Simulation summary

Within PBEsol on r2SCAN geometries, an In atom dissolved interstitially in amorphous ZrB$_2$ (relaxed from the largest voids, site-averaged) (remark: the same calculation in r2SCAN missed its lab check; a learned potential made the glass; some hops end in hardly any well; single hops understate the barrier to diffusion) is found to have a minimum single-hop barrier of 3.10 eV and a solution energy at the saddle point of the lowest-barrier hop, relative to bulk In of 4.89 eV.